Within HSEsol+SOC, a (001)-oriented PbAl2TiO6 surface (#15) (5.5 Å film) is found to have an electron affinity (EA) of 2.62 eV.

Within PET-OMat-S (machine-learned potential), a (110)-oriented Zr3Ti2Ag surface (#123) (10.8 Å film) is found to have a specific surface energy of 1.39 J/m2.

Within r2SCAN+D3(BJ), a 2D sheet of Zr2Pt3Se10 (#12) (2 layers) is found to have an electron affinity (EA) of 4.76 eV.

Within PBEsol, a (110)-oriented Ba2MgSeO6 surface (#225) (11.2 Å film) is found to have a computed minimum direct band gap of 0.883 eV.

Within r2SCAN, the (110) surface of NbFe2In (Fm-3m) (4.3 Å film) is found to have a density of electronic states g(E) within roughly 0.2 eV on either side of the Fermi level of 1.012 states/eV per atom, a spin polarization P close to the Fermi level of -8.88 % and a highest spin moment of any atom of 2.798 Bohr magnetons.

A neutral Ag-on-Ir antisite in IrCo3Ag3Cu (P-4m2) (32-atom cell) was studied in SOGGA, where its density of electronic states g(E) within roughly 0.4 eV on either side of the Fermi level equals 1.034 states/eV per atom, its spin polarization P close to the Fermi level equals -65.16 %, its total spin magnetic moment of the cell equals 22.77 Bohr magnetons and its highest spin moment of any atom equals 1.775 Bohr magnetons.

Within PET-OMat-S (machine-learned potential), the (110) surface of GaGe2Sb (I-42d) (4.2 Å film) is found to have a specific surface energy of 0.59 J/m2.

A neutral Li interstitial in YGe2TaO8 (I-4) (24-atom cell) was studied in PBEsol (remark: doubtful: two programs disagree under PBEsol), where its total spin magnetic moment of the cell equals 1 Bohr magnetons and its highest spin moment of any atom equals 0.332 Bohr magnetons.

Y7TaIr6Au2 (#44) (far pair) was studied in r2SCAN, where its minimum distance between the two tantalum atoms equals 4.625 Å.

Within PBEsol, the (001) surface of Pd2In (Pnma) (16.5 Å film) is found to have a specific surface energy of 1.43 J/m2.

Within HSEsol, a (110)-oriented Sr4Cu2Al3 surface (#12) (7.8 Å film) is found to have an E_vac − E_F of 2.48 eV.

Within PBEsol, a (101)-oriented Sc4Co surface (#87) (5.9 Å film) is found to have a specific surface energy of 1.23 J/m2.